First-principles data

At the TASK level, a silicon vacancy close to the Si(001)/Si₄O₅N₂ interface (3.3 Å from interface 2 into the Si, bonded to 4 Si atoms) (remark: one site in one model; a metastable level in HSE06; includes a wider rearrangement of the stack; the carrier is trapped on other atoms nearby; its rebonding leaves an atom further out short of a bond; not converged with the cell's size; a broken-symmetry spin state; the same calculation in HSE06 missed its lab check) shows a thermodynamic transition level ε(-1/-2) relative to the Si valence band maximum of 0.90 eV.
According to rev-vdW-DF2//r2SCAN+rVV10, the reaction H(g) → H(surface) on H-adsorbed β-Si₃N₄(101̄0) (3.0 atoms/nm² added to the pristine surface) (surface unit cell of 1.32 nm²) (remark: not checked against measurements; a rebuilt layer, which a real surface needn't reach) has an integral reaction energy at this coverage, averaged from zero coverage of -3.99 eV.
According to r2SCAN+rVV10 with HSE06 band edges, a Be-on-Al substitution in ordered In₀.₇₅Al₀.₂₅As in P4̄3m (ordered alloy) (remark: this method missed its lab check) has a highest stable charge q of 0.00 e and a lowest stable charge state of -1 e.
According to HSE06, Ga on Sc's site in cubic Sc2O3 in Ia-3 (on the 8a site with 6 O neighbours at a mean 2.12 Å) has a nearest-neighbour Ga–O distance, charge state 0 of 2.04 Å, a Ga off-site displacement, q = 0 of 0.00 Å, a nearest-neighbour Ga–O distance, charge state -2 of 2.37 Å and a Ga off-site displacement, q = -2 of 0.26 Å.